First-principles data

PBE+U predicts that tetragonal Na2CuMnF6 [P4mm, no. 99] has a largest spin moment on one atom of 4.600 μB.
PBEsol gives cubic PbSrFeBiO6 [F-43m, no. 216] (in the unit cell of BaSrFeBiO6) a largest spin moment on one atom of 2.438 μB.
SCAN gives CrRuO3 [R3c] (remark: not the ground state) a largest spin moment on one atom of 2.474 μB.
PBEsol predicts that SrCoTeO2 [P4/mmm] has a largest spin moment on one atom of 1.957 μB.